DFT-r2SCAN predicts that Hf₂ZnAl₃ (space group R-3m, rhombohedral) has an E_form of -0.51 eV/atom.